Calculated properties

HfTiO4 [I41/a], electrons; r²SCAN + spin-orbit coupling; absolute Seebeck coefficient S(T = 600 K) at doping level N = 1e+18 cm⁻³ -815 uV/K; absolute Seebeck coefficient S(T = 600 K) at doping level N = 1e+19 cm⁻³ -616 uV/K; absolute Seebeck coefficient S(T = 600 K) at doping level N = 1e+20 cm⁻³ -418 uV/K; absolute Seebeck coefficient S(T = 600 K) at doping level N = 1e+21 cm⁻³ -222 uV/K
YScO2Te [P21/m], p-type carriers; HSE06 + spin-orbit coupling; absolute Seebeck coefficient S(T = 600 K) at doping level N = 1e+18 cm⁻³ 587 uV/K; absolute Seebeck coefficient S(T = 600 K) at doping level N = 1e+19 cm⁻³ 390 uV/K; absolute Seebeck coefficient S(T = 600 K) at doping level N = 1e+20 cm⁻³ 201 uV/K; absolute Seebeck coefficient S(T = 600 K) at doping level N = 1e+21 cm⁻³ 45 uV/K
orthorhombic calcium hydride, free carriers (electrons); r²SCAN + spin-orbit coupling; absolute Seebeck coefficient S(T = 600 K) at doping level N = 1e+18 cm⁻³ -672 uV/K; absolute Seebeck coefficient S(T = 600 K) at doping level N = 1e+19 cm⁻³ -474 uV/K; absolute Seebeck coefficient S(T = 600 K) at doping level N = 1e+20 cm⁻³ -280 uV/K; absolute Seebeck coefficient S(T = 600 K) at doping level N = 1e+21 cm⁻³ -111 uV/K
RbTl(SO4)2 [R32], p-type carriers; r²SCAN + spin-orbit coupling; absolute Seebeck coefficient S(T = 600 K) at doping level N = 1e+18 cm⁻³ 787 uV/K; absolute Seebeck coefficient S(T = 600 K) at doping level N = 1e+19 cm⁻³ 589 uV/K; absolute Seebeck coefficient S(T = 600 K) at doping level N = 1e+20 cm⁻³ 391 uV/K; absolute Seebeck coefficient S(T = 600 K) at doping level N = 1e+21 cm⁻³ 200 uV/K
InGaAlSb3 [Imm2], free carriers (electrons); r²SCAN + spin-orbit coupling (remark: The undoped crystal's own electrons and holes change the coefficient by 10 μV/K or more up to 10¹⁸ per cm³ at 900 K, and the second set's often at heavier doping and lower temperature too. Those values hang on the gap, and on giving electrons and holes the same relaxation time. r2SCAN usually makes a gap too narrow. HSE06 gives these bands a gap of 0.72 eV); absolute Seebeck coefficient S(T = 600 K) at doping level N = 1e+18 cm⁻³ -354 uV/K; absolute Seebeck coefficient S(T = 600 K) at doping level N = 1e+19 cm⁻³ -244 uV/K; absolute Seebeck coefficient S(T = 600 K) at doping level N = 1e+20 cm⁻³ -152 uV/K
β-GaO(OH) [Pmn21], holes; HSE06 + spin-orbit coupling; absolute Seebeck coefficient S(T = 600 K) at doping level N = 1e+18 cm⁻³ 806 uV/K; absolute Seebeck coefficient S(T = 600 K) at doping level N = 1e+19 cm⁻³ 608 uV/K; absolute Seebeck coefficient S(T = 600 K) at doping level N = 1e+20 cm⁻³ 410 uV/K; absolute Seebeck coefficient S(T = 600 K) at doping level N = 1e+21 cm⁻³ 222 uV/K
PbBAsO5 [P31], free carriers (electrons); r²SCAN + spin-orbit coupling; absolute Seebeck coefficient S(T = 600 K) at doping level N = 1e+18 cm⁻³ -666 uV/K; absolute Seebeck coefficient S(T = 600 K) at doping level N = 1e+19 cm⁻³ -467 uV/K; absolute Seebeck coefficient S(T = 600 K) at doping level N = 1e+20 cm⁻³ -271 uV/K; absolute Seebeck coefficient S(T = 600 K) at doping level N = 1e+21 cm⁻³ -91 uV/K
α-niobium dioxide [I41/a], p-type carriers; r²SCAN + spin-orbit coupling (remark: The undoped crystal's own electrons and holes change the coefficient by 10 μV/K or more up to 10¹⁹ per cm³ at 600 K and up to 10²⁰ at 900 K, and the second set's often at heavier doping and lower temperature too. Those values, of which some even have their sign reversed, hang on the gap, and on giving electrons and holes the same relaxation time. r2SCAN usually makes a gap too narrow. HSE06 gives these bands a gap of 1.49 eV; The holes are so heavy that they may hop rather than move in bands, which the calculation assumes); absolute Seebeck coefficient S(T = 600 K) at doping level N = 1e+18 cm⁻³ -97 uV/K; absolute Seebeck coefficient S(T = 600 K) at doping level N = 1e+19 cm⁻³ 560 uV/K; absolute Seebeck coefficient S(T = 600 K) at doping level N = 1e+20 cm⁻³ 436 uV/K; absolute Seebeck coefficient S(T = 600 K) at doping level N = 1e+21 cm⁻³ 244 uV/K
Cd2Sn2AsP3 [C2], holes; r²SCAN + spin-orbit coupling (remark: The undoped crystal's own electrons and holes change the coefficient by 10 μV/K or more up to 10¹⁸ per cm³ at 900 K, and the second set's often at heavier doping and lower temperature too. Those values hang on the gap, and on giving electrons and holes the same relaxation time. r2SCAN usually makes a gap too narrow. HSE06 gives these bands a gap of 0.99 eV); absolute Seebeck coefficient S(T = 600 K) at doping level N = 1e+18 cm⁻³ 581 uV/K; absolute Seebeck coefficient S(T = 600 K) at doping level N = 1e+19 cm⁻³ 391 uV/K; absolute Seebeck coefficient S(T = 600 K) at doping level N = 1e+20 cm⁻³ 218 uV/K; absolute Seebeck coefficient S(T = 600 K) at doping level N = 1e+21 cm⁻³ 90 uV/K
ZrP2Se6 [R3], free carriers (electrons); HSE06 + spin-orbit coupling; absolute Seebeck coefficient S(T = 600 K) at doping level N = 1e+18 cm⁻³ -728 uV/K; absolute Seebeck coefficient S(T = 600 K) at doping level N = 1e+19 cm⁻³ -530 uV/K; absolute Seebeck coefficient S(T = 600 K) at doping level N = 1e+20 cm⁻³ -332 uV/K; absolute Seebeck coefficient S(T = 600 K) at doping level N = 1e+21 cm⁻³ -140 uV/K
CuAu-ordered Ga2AsP, p-type carriers; HSE06 + spin-orbit coupling; absolute Seebeck coefficient S(T = 600 K) at doping level N = 1e+18 cm⁻³ 569 uV/K; absolute Seebeck coefficient S(T = 600 K) at doping level N = 1e+19 cm⁻³ 374 uV/K; absolute Seebeck coefficient S(T = 600 K) at doping level N = 1e+20 cm⁻³ 197 uV/K; absolute Seebeck coefficient S(T = 600 K) at doping level N = 1e+21 cm⁻³ 76 uV/K
Sr2SnF8 [C2/m], electrons; HSE06 + spin-orbit coupling; absolute Seebeck coefficient S(T = 600 K) at doping level N = 1e+18 cm⁻³ -544 uV/K; absolute Seebeck coefficient S(T = 600 K) at doping level N = 1e+19 cm⁻³ -347 uV/K; absolute Seebeck coefficient S(T = 600 K) at doping level N = 1e+20 cm⁻³ -163 uV/K; absolute Seebeck coefficient S(T = 600 K) at doping level N = 1e+21 cm⁻³ -45 uV/K
Be4Te3Se [P-4m2], p-type carriers; r²SCAN + spin-orbit coupling; absolute Seebeck coefficient S(T = 600 K) at doping level N = 1e+18 cm⁻³ 525 uV/K; absolute Seebeck coefficient S(T = 600 K) at doping level N = 1e+19 cm⁻³ 333 uV/K; absolute Seebeck coefficient S(T = 600 K) at doping level N = 1e+20 cm⁻³ 168 uV/K; absolute Seebeck coefficient S(T = 600 K) at doping level N = 1e+21 cm⁻³ 50 uV/K
PbMgF6 [R-3], free carriers (electrons); HSE06 + spin-orbit coupling; absolute Seebeck coefficient S(T = 600 K) at doping level N = 1e+18 cm⁻³ -559 uV/K; absolute Seebeck coefficient S(T = 600 K) at doping level N = 1e+19 cm⁻³ -362 uV/K; absolute Seebeck coefficient S(T = 600 K) at doping level N = 1e+20 cm⁻³ -177 uV/K; absolute Seebeck coefficient S(T = 600 K) at doping level N = 1e+21 cm⁻³ -52 uV/K
AgZnGaSe3 [Cm], p-type carriers; HSE06 + spin-orbit coupling; absolute Seebeck coefficient S(T = 600 K) at doping level N = 1e+18 cm⁻³ 634 uV/K; absolute Seebeck coefficient S(T = 600 K) at doping level N = 1e+19 cm⁻³ 436 uV/K; absolute Seebeck coefficient S(T = 600 K) at doping level N = 1e+20 cm⁻³ 238 uV/K; absolute Seebeck coefficient S(T = 600 K) at doping level N = 1e+21 cm⁻³ 64 uV/K
AlGeO3 [P-31m], electrons; r²SCAN + spin-orbit coupling; absolute Seebeck coefficient S(T = 600 K) at doping level N = 1e+18 cm⁻³ -479 uV/K; absolute Seebeck coefficient S(T = 600 K) at doping level N = 1e+19 cm⁻³ -284 uV/K; absolute Seebeck coefficient S(T = 600 K) at doping level N = 1e+20 cm⁻³ -115 uV/K